DFT results

* Mo3TaS6Se2 (Pm), -2% biaxial strain in the (001) plane: PBE+D3(BJ) longest distance from S to its first shell of neighbours 2.421 Å, strain normal to the (001) plane 0.815 %
* Sn3VS8 (P2/m), -0.8% uniaxial strain along [010]: PBE+D3(BJ) longest distance from S to its first shell of neighbours 2.601 Å, mean transverse strain 0.251 %
* FeCaOS (Cmc21), at 8 GPa: DFT-PBE longest distance from S to its first shell of neighbours 2.260 Å, change in volume -9.313 %
* TaCuS3 (Pnma), -2.25% uniaxial strain along [001]: DFT-PBEsol longest distance from S to its first shell of neighbours 2.653 Å
* FeSO4 (Pnma), +1% uniaxial strain along [001]: DFT-PBEsol longest distance from S to its first shell of neighbours 1.511 Å, mean transverse strain -0.296 %
* TiSO5 (Pnma), +0.8% biaxial strain in the (100) plane: DFT-PBE longest distance from S to its first shell of neighbours 1.493 Å, strain normal to the (100) plane -0.544 %
* W3NbS7Se (Pm), +0.75% uniaxial strain along [010]: PBE+D3(BJ) longest distance from S to its first shell of neighbours 2.454 Å, mean transverse strain -0.123 %
* alpha-germanium monosulfide, +2% biaxial strain in the (100) plane: rev-vdW-DF2 longest distance from S to its first shell of neighbours 2.473 Å, strain normal to the (100) plane -0.950 %
* Mo3NbS8 (Pmm2), +1.2% biaxial strain in the (010) plane: r2SCAN+D3(BJ) longest distance from S to its first shell of neighbours 2.459 Å, strain normal to the (010) plane -0.401 %
* ordered PbS0.875Se0.125 (P2/m), +0.75% biaxial strain in the (001) plane: DFT-r2SCAN longest distance from S to its first shell of neighbours 3.017 Å, strain normal to the (001) plane -0.794 %
* Hf3S4Se2 (Cm), +0.5% biaxial strain in the (010) plane: PBE+D3(BJ) longest distance from S to its first shell of neighbours 2.548 Å, strain normal to the (010) plane -0.119 %
* HgCdSTe (Pmm2), +1% biaxial strain in the (001) plane: DFT-PBE longest distance from S to its first shell of neighbours 2.658 Å, strain normal to the (001) plane -1.447 %
* WSSe (Cm), +0.8% biaxial strain in the (100) plane: PBE+D3(BJ) longest distance from S to its first shell of neighbours 2.425 Å, strain normal to the (100) plane -0.286 %
* CdSbS2Br (C2/m), +1.5% uniaxial strain along [100]: DFT-r2SCAN longest distance from S to its first shell of neighbours 3.009 Å, mean transverse strain -0.349 %
* WOS (Cmmm), -1% uniaxial strain along [100]: DFT-PBEsol longest distance from S to its first shell of neighbours 2.372 Å, mean transverse strain 0.330 %
* Sr2Pb2O3S (Fmm2), +0.8% biaxial strain in the (001) plane: rev-vdW-DF2 longest distance from S to its first shell of neighbours 2.876 Å, strain normal to the (001) plane -1.118 %
* HfP2S6 (Fdd2), +1% biaxial strain in the (001) plane: DFT-r2SCAN longest distance from S to its first shell of neighbours 2.032 Å, strain normal to the (001) plane -0.378 %
* SiSI2 (C2/m), +1.5% uniaxial strain along [010]: rVV10 longest distance from S to its first shell of neighbours 2.074 Å, mean transverse strain -0.717 %
* arsenopyrite (iron sulfarsenide), -1.5% biaxial strain in the (100) plane: DFT-PBE (remark: doubtful) longest distance from S to its first shell of neighbours 2.385 Å, strain normal to the (100) plane 0.494 %
* Sn4S2TeSe (Pm), -1.2% biaxial strain in the (001) plane: rVV10 longest distance from S to its first shell of neighbours 2.721 Å, strain normal to the (001) plane 0.721 %
* arsenic(III) sulfide (P-1), -0.75% uniaxial strain along [100]: PBE+D3(BJ) longest distance from S to its first shell of neighbours 2.304 Å, mean transverse strain 0.287 %
* SnNbS4 (P2/m), -2.25% uniaxial strain along [010]: PBE+D3(BJ) longest distance from S to its first shell of neighbours 2.639 Å, mean transverse strain 0.514 %
* HgMgAg2As2S6 (P1), -0.75% uniaxial strain along [100]: DFT-r2SCAN longest distance from S to its first shell of neighbours 2.885 Å, mean transverse strain 0.248 %
* Ga3SeS2 (C2/m), +0.8% biaxial strain in the (010) plane: PBE+D3(BJ) longest distance from S to its first shell of neighbours 2.360 Å, strain normal to the (010) plane -0.280 %